Crystal & Symmetry & Case & expt. & Theory & Remark & Result \\
\hline
orthorhombic NbW & Cmmm, #65 & - & - & PBE & - & density 13.57 g/cm³; mean distance to the nearest neighbour 2.791 Å; lattice constant a 3.229 Å; lattice constant b 4.554 Å; lattice constant c 4.605 Å; shortest distance from W to another atom 2.791 Å \\
orthorhombic Mg$_3$PAs & Cmme, #67 & -3% (100) biaxial strain, out-of-plane dimension fixed & - & PBEsol & - & energy relative to the unstrained cell 19.08 meV/atom; mean in-plane stress, positive in tension -4.793 GPa \\
SrZnSe2 & P3m1 & at 0.5 GPa & - & PBE & - & volume 31.7 Å³ per atom \\
cubic YCr$_3$Co$_4$O$_{12}$ & Im-3, #204 & - & - & PBE+U & - & net moment 0.45 μB per atom \\
hexagonal MgSnN$_2$ & P-6m2, #187 & - & - & PET-OMat-S (machine-learned potential) & - & volume 13.3 Å³ per atom \\
monoclinic MgZnO$_2$ & Cm, #8 & under 12 GPa & - & PBEsol & - & lattice constant a 11.25 Å; lattice constant b 3.219 Å; lattice constant c 5.501 Å; density 4.629 g/cm³; mean distance to the nearest neighbour 1.915 Å \\
monoclinic Li$_7$Mn$_4$CoO$_{12}$ & C2, #5 & +2% (001) biaxial strain, out-of-plane dimension fixed & - & PBE0 & not the ground state & net moment 0.58 μB per atom \\
rock-salt GaP & Fm-3m, #225 & - & GaP (zincblende, F-43m): bulk modulus 87.4 GPa (EXAFS) & RPBE+D3 & - & bulk modulus 92 GPa \\
cubic GaPb$_3$ & Fm-3m, #225 & - & - & revPBE & doubtful: it includes the strain energy of another functional's geometry & energy of formation 0.09 eV per atom \\
HfSnSi2O8 & I-4m2 & - & - & rSCAN & - & hole mass (harmonic mean over directions) 2.292 m_e \\
rhombohedral Sn$_3$PtS$_7$Se & R3m, #160 & - & - & PET-OMAD-S (machine-learned potential) & - & elastic constant C44 23.90 GPa; Poisson's ratio (Hill average) 0.244; longitudinal speed of sound in a polycrystal 3.638 km/s; transverse speed of sound in a polycrystal 2.116 km/s; elastic Debye temperature 246.4 K \\
orthorhombic ScCuSTe & Pmm2, #25 & -2% [001] uniaxial strain & - & PET-OMat-S (machine-learned potential) & without LO-TO splitting & top optical phonon 371 cm⁻¹ \\
monoclinic BaSrTi$_2$O$_6$ & Pm, #6 & - & - & PW91 & doubtful: it includes the strain energy of another functional's geometry & energy of formation -3.15 eV per atom \\
rock-salt NaBr & Fm-3m, #225 & under biaxial strain of +1.2% in the (001) plane & unstrained NaBr (rock salt, Fm-3m): density 3.203 g/cm³ (298 K, X-ray density) & PBE & - & density 3.073 g/cm³; mean distance to the nearest neighbour 2.994 Å; shortest distance from Na to its first shell of neighbours 2.994 Å; longest distance from Na to its first shell of neighbours 3.047 Å; strain normal to the (001) plane -0.567 % \\
orthorhombic BaSrZr$_2$O$_6$ & Amm2, #38 & - & - & PBE & - & mean electron mass 0.50 electron masses \\
triclinic SnGeSi$_4$ & P-1, #2 & -0.5% [010] uniaxial strain & - & MACE-MPA-0 (machine-learned potential) & - & volume 23.0 Å³ per atom \\
hexagonal NbSSe & P6$_3$mc, #186 & - & - & LDA & - & energy of formation -1.07 eV per atom \\
orthorhombic ZrNbP & Pnma, #62 & under biaxial strain of +1.2% in the (001) plane & - & PBEsol & - & density of states within about 0.4 eV of the Fermi level 0.436 states/eV per atom; energy relative to the unstrained cell 5.391 meV/atom; mean in-plane stress, positive in tension 4.433 GPa \\
orthorhombic CdGeO$_2$Br$_2$ & Pmm2, #25 & under 6 GPa & - & PBE+D3(BJ) & - & longest distance from Cd to its first shell of neighbours 2.174 Å; change in volume -9.971 % \\
Ge3Si & R3m & - & - & GFN1-xTB (tight binding) & - & volume 23.7 Å³ per atom \\
orthorhombic Fe$_8$Co$_5$Pd$_3$ & Cmm2, #35 & under biaxial strain of +3% in the (001) plane & - & EAM (force field) & doubtful: it relaxed to a cell whose proportions differ from the given one's by over 8% & volume 12.4 Å³ per atom \\
trigonal HfTi$_3$AlN$_3$ & P-3m1, #164 & +3.6% [0001] uniaxial strain & - & WC & - & calculated band gap 0.00 eV \\
monoclinic InGaO$_3$ & Cm, #8 & - & InGaO3 (β-Ga2O3 type, C2/m): band gap 3.3 eV (approximate) & GW (G₀W₀@PBE) & - & calculated smallest direct gap 2.951 eV \\
NiI3O9 & P3 & - & - & PBE+U & - & energy of formation -0.80 eV per atom \\